First-principles data

[HSE06] Ce2Ta3Nb3S12 (P-62m): computed least direct gap = 1.11 eV
[r²SCAN+U] GdNi2O4 (P21/c): energy of formation = -2.02 eV/atom
[r²SCAN] Sc4SbS2(023) (Cmcm): surface energy = 1.03 J/m2
[r²SCAN] CrFeAl4 (P4/mmm): largest atomic moment = 2.07 μB, magnetisation = 0.00 T, size of the spin polarisation at Fermi level = 0.00 %, lead of parallel spins over the best other order = -10 meV per magnetic atom
[r²SCAN] HfTiMoO7 (Cmcm), gap: HSE06, wavelength: 589, thickness: 500: computed Kane energy of the transition across the least direct gap = 0.01 eV
[Boltzmann equation in r²SCAN+rVV10] Tl3AsSe3 (R3m), temperature: 300: mean width of the phonons, as a share of their frequency, at 300 K by the Boltzmann equation in r2SCAN = 12.37 %
[r²SCAN] Mg4HfN4 (P2/m): electrons' distance to the next band at their edge = 1.36 eV, holes' least distance to the next band, among the states near their edge = 0.14 eV, hole mass in the lightest direction = 0.36 mₑ, hole mass in the heaviest direction = 8.26 mₑ, distance from the holes' edge to the other spin's = 0.00 eV, holes' distance to the next band at their edge = 0.40 eV
[r²SCAN] Ruddlesden-Popper Sr2IrO4: density = 7.38 g/cm³, energy above competing phases = 7 meV/atom, cohesive energy = 5.35 eV/atom, states at Fermi level = 0.33 per eV per atom
[r²SCAN, of the electrons alone, at long wavelengths] LiAlO2 (Ia-3d): birefringence = 0.000, refractive index = 1.534; vs observed: LiAlO2 (phase not stated): refractive index 1.6038 (at 589 nm, least principal value)
[r²SCAN] TaWGe (Ima2): bulk modulus = 240 GPa
[r²SCAN+D4] Hg3S2O7 (P1): energy of formation = -1.02 eV/atom
[r²SCAN+rVV10, without spin-orbit coupling, averaged at 300 K, over all directions] Pb12Bi2Se15 (I4/m): mean hole mass = 0.29 mₑ